First-principles data

[DFT-r2SCAN] Ba₂Au₄Ga₃Ge in P4̄m2: unscreened Drude plasma energy = 4.08 eV, unscreened plasma energy (minimum over polarisation directions) = 2.61 eV, energy of the lowest-lying plasmon = 11.03 eV, −ε′/ε″ (633 nm) = 0.40, absorptance averaged over the solar spectrum in the opaque limit = 35 %, visible light transmittance of a 10 nm film = 25 %
[r2SCAN+rVV10] La5BiS4 in I4/mmm: La 5d electron count per atom (filled states) = 2.1, La 4f electron count per atom (filled states) = 0.2, occupied La 4f band center relative to the Fermi level = -2.22 eV, Bi 6s electron count per atom (filled states) = 1.4, occupied Bi 6s band center relative to the Fermi level = -10.96 eV, Bi 6p electron count per atom (filled states) = 3.4